Q: What does hybrid DFT (HSE06) give for Ba4Sb2O [I4mm, No. 107]?
A: The calculated smallest direct gap is 1.17 eV.